Calculated properties

formula & symmetry & system & method & remark & result \\
\hline
the gas-phase protolysis W(OH)3F3 + H2O → W(OH)4F2 + HF & - & - & ωB97M-V//ωB97X-D3(BJ) & this method missed its lab check on activation energies & enthalpy of activation at 298 K (singlet pathway, from separated reactants) 55.6 kJ mol⁻¹ \\
a-HfO2 on a-In3GaZn2O8 & - & O atom (bonded to 4 Hf at 2.07 to 2.78 Å; 4.7 Å from the defect's centre; 4.0 Å into the amorphous HfO2 from the interface) at an O vacancy (charge +2; 0.4 Å into the amorphous HfO2 from the interface) in a stack & PBEsol ΔSCF on HSE06 geometries & atoms' shifts narrowly missed their lab check; one small model of the interface; includes a wider rearrangement of the stack; atoms move off their sites & E_B(O 1s, with defect) − E_B(O 1s, same atom without defect) 0.61 eV; O 1s core-level shift in the initial-state approximation, with respect to the same atom in the absence of the defect 0.67 eV; final-state term of ΔE_B(O 1s) relative to the same atom in the defect-free model -0.06 eV \\
orthorhombic Ru2Si & Pnma, no. 62 & free-standing 0.2 nm thick (010) film, 1-atomic-layer slab & RPBE on rescaled r2SCAN geometries & - & DOS at E_F 1.08 states/(eV atom) \\
amorphous In-Zn-O with In:Zn = 5:1 & - & O atom (bonded to 3 In and 1 Zn; 3.69 Å from the defect) at interstitial H (charge +1; as a hydroxyl; nearest metals Zn at 2.4 Å, In at 2.6 Å, In at 2.7 Å, In at 3.0 Å and In at 3.1 Å) & r²SCAN & such values missed their lab check; a learned potential made the glass & ¹⁷O quadrupolar coupling constant C_Q 3.61 MHz; η (EFG) 0.16 \\